With r²SCAN, we obtain for CaMgAl in Pmmn, #59 an electron occupation of the 3p subshell per aluminum atom of 3.5 and a barycentre of the filled part of the Al 3p band referenced to the Fermi energy of -1.45 eV.